Simulation summary

HgIn3Br3 [R-3] by r2SCAN+rVV10 → cell volume per atom 32.5 Å³/atom